DFT results

With HSE06 hybrid DFT, we obtain for the vacancy–H complex (V<sub>Sr</sub>–H<sub>i</sub>) in antiferrodistortive SrTiO<sub>3</sub> (charge 0, spin 1/2, about C1 symmetry, nucleus: O with 2 Ti at 1.88 to 1.98 Å and 3 Sr at 2.61 to 2.78 Å, 2.77 Å from the atom with the most spin) (remark: this charge is never the stable one; some of the distortion may be the host's own) an oxygen-17 hyperfine interaction tensor eigenvalue closest to zero of 0.05 MHz, an oxygen-17 hyperfine interaction tensor eigenvalue with the middle absolute value of -0.10 MHz, a largest-magnitude principal value of the ¹⁷O hyperfine tensor of -17.6 MHz and a core-polarisation term of the isotropic ¹⁷O HFCC of 4.91 MHz. Calculations on the gas-phase dissociative electron attachment e⁻ + CH2SiMe3 → CH3Si(CH2)CH3⁻ + CH3 (parent molecule: trimethylsilylmethyl radical) with B2GP-PLYP-D3(BJ)//ωB97X-D3(BJ) (remark: not checked against measurements) yield an E<sub>th</sub> (thermochemical, 0 K) of 2.45 eV. With r²SCAN+rVV10 in VASP, we obtain for a fully strained (unrelaxed in-plane) epitaxial W layer on V(100) (remark: this method missed its lab check on wetting; the slab's magnetism may be an artefact) an energy released per atom on forming the first monolayer from free gas-phase atoms (positive if exothermic) of 7.62 eV and a subsurface burial energy of the first monolayer, per atom (negative if burial is favored) of -0.68 eV. Calculations on the gas-phase dissociation 2-C5F8 → CF3CCCF2CF2 + F (parent molecule: octafluoro-2-pentyne) with PBE0-D3(BJ)//ωB97X-D3(BJ) (remark: not checked against measurements) yield an energy required to break the bond at T = 0 K of 5.13 eV. With PBEsol ΔSCF on r²SCAN+rVV10 geometries, we obtain for a C atom (in C2H8NSi; bonded to 3 H and C) of the adsorbed product of the step O-SiH2(NEt2)* → O-SiH2(NHEt)* + CH2=CH2 (earlier: SiH2(NEt2)2 binds at O-H and loses NEt2 as HNEt2) on α-cristobalite SiO<sub>2</sub>(101) surface with 4.9 single silanol groups per nm² (adsorption density 0.61 nm⁻²) (remark: its lab check passed, but had no case like this; the product may have lower forms) an E<sub>B</sub>(C 1s) (adsorbate-free surface E<sub>vac</sub> = 0, calibrated to one experimental line) of 290.46 eV. With rev-vdW-DF2//r²SCAN+rVV10, we obtain for the etch step (*Si)2SiCl2 + H(g) → (*Si)SiHCl2 + *Si• (H• breaking the Si-Si back bond; once the site has reacted with 1 Cl2) on Si(111) with one Cl on each top Si atom (cell area 1.15 nm²) (remark: not checked against measurements; an adsorbed atom starts beneath the surface; includes the strain of a crowded layer; other bonds change too) an E(product) − E(separated reactants) of -2.35 eV. With DFT (PBEsol), we obtain for tungsten cluster (n = 3) on a bare alpha-phase MoO<sub>3</sub>(010) substrate (lowest total energy among the structures sampled, no cluster-surface reaction) (remark: the same calculation in r2SCAN+rVV10 missed its lab check; may include a change of the surface itself; an atom lies within the surface; rests on an intact structure that is metastable against reacting with the surface) a formation energy per atom relative to the bulk metal of 1.32 eV and an energy released per atom on forming the adsorbed cluster from free gas-phase atoms (positive if exothermic) of 7.83 eV. Calculations on Ag at the Σ5 (210)[001] symmetric tilt grain boundary in fcc Ir (dopant on Ir site, 1.21 dopant atoms/nm²) with r2SCAN meta-GGA yield a minimum Ag-Ir distance of 2.86 angstrom, an Ag solute Bader net charge of 0.22 e and an expansion normal to the boundary relative to the clean boundary of 0.03 angstrom. With r2SCAN meta-GGA, we obtain for an O atom (bonded to 2 Ga and 1 Zn; 3.61 Å from the defect) at an O vacancy (charge +2; the missing O was bonded to 1 In, 2 Ga and 1 Zn; nearest metals Ga at 1.9 Å, Ga at 2.0 Å, Zn at 2.1 Å, In at 2.5 Å and Zn at 3.7 Å) in InGaZnO<sub>4</sub> in a low-density amorphous state at 5.24 g/cm³ (remark: not checked against measurements; a learned potential made the glass; includes a lasting rearrangement of the glass; without the cell's charged background, about 0.2 eV higher per unit of positive charge; with the core hole its sign may differ) an O 1s binding energy shift in the initial-state approximation, relative to the O mean in the pristine film of -0.30 eV and a change in the atom's initial-state O 1s binding energy on introducing the defect of -0.22 eV. With r2SCAN meta-GGA, we obtain for a Ga atom (bonded to 5 O; 2.53 Å from the defect) at an O vacancy holding one H (charge +1; as H on metal; the missing O was bonded to 3 Ga; nearest metals Ga at 1.7 Å, Ga at 2.5 Å, Ga at 2.6 Å, Ga at 3.6 Å and Ga at 3.6 Å) in am-Ga<sub>2</sub>O<sub>3</sub> (remark: not checked against measurements; a learned potential made the glass; includes a lasting rearrangement of the glass; without the cell's charged background, about 0.2 eV higher per unit of positive charge; with the core hole its sign may differ) a Ga 1s binding energy shift in the initial-state approximation, relative to the Ga mean in the pristine film of 0.26 eV and a change in the atom's initial-state Ga 1s binding energy on introducing the defect of 0.06 eV. With r²SCAN ΔSCF on r²SCAN+rVV10 geometries, we obtain for a C atom (in C6H18N3Sn; bonded to 3 H and N; C-N 1.47 Å) of the adsorbed product of the step O-H* + Sn(NMe2)4 → O-Sn(NMe2)3* + HNMe2 on hydroxylated monoclinic HfO2(001), with 7.6 bridging OH per nm² (coverage 0.95 per nm²) (remark: its lab check passed, but had no case like this; the product may have lower forms) an E<sub>B</sub>(C 1s) (adsorbate-free surface E<sub>vac</sub> = 0, calibrated to one experimental line) of 290.52 eV. With optB88-vdW//r²SCAN+rVV10, we obtain for the reaction [C2H3O2]* + Hf(MeCp)2Me2 → Me* + [C2H3O2]Hf(MeCp)2Me (Hf(MeCp)2Me2 = dimethylbis(methylcyclopentadienyl)hafnium) at a full inhibitor layer of acetic acid (bound by AcOH + NH2* → C2H3O2* + NH3; 4.3 per nm²), less one molecule per cell, on amorphous Si<sub>3</sub>N<sub>4</sub> with 4.3×10¹⁴ cm⁻² NH<sub>2</sub> and 4.3×10¹⁴ cm⁻² NH (supercell area of 1.16 nm²) (remark: not checked against measurements; crowded by its periodic images; from a constrained structure, not a true saddle; its edge-sharing tetrahedra may be unusually reactive; one patch of a glass that a learned potential made; the slab has a lower form) a ΔE‡ (from the adsorbed state) of 1.77 eV.